{"compound": "In-Ga-Zn oxide (amorphous, 5:1:6 metal atomic ratio)", "system": "O atom (bonded to 2 In and 2 Zn; 2.63 Å from the defect) at interstitial H (charge +1; as a hydroxyl; nearest metals Zn at 2.6 Å, Zn at 2.6 Å, In at 2.6 Å, Zn at 2.8 Å and Zn at 2.8 Å)", "method": "HSE06 on r2SCAN geometries", "remark": "such values missed their lab check; a learned potential made the glass; includes a lasting rearrangement of the glass", "¹⁷O quadrupole coupling C_Q (eQV_zz/h) [MHz]": 2.09}
{"compound": "amorphous In-Ga-Zn oxide (In:Ga:Zn = 3:1:2)", "system": "Zn atom (bonded to 4 O at 1.97 to 2.06 Å), defect-free, quenched sample 5", "method": "DFT (r2SCAN)", "remark": "such values missed their lab check; a learned potential made the glass; the sign means little, as η is near 1", "nuclear quadrupole coupling constant C_Q of ⁶⁷Zn [MHz]": 15.3, "ηQ": 0.95}